a heterostructure of monolayer WS2 on polar monolayer α-In2Se3 (√7×√7 on 2×2 cells, rotated by 19°, the polar layer strained to fit, the polar layer's dipole towards WS2, which lies on its fourfold side) was studied in rev-vdW-DF2 (remark: not checked against measurements), where its ΔEC (WS2 − polar layer) equals 0.710 eV and its vacuum-aligned CBM of WS2 (vacuum reference below the polar layer) equals -5.151 eV.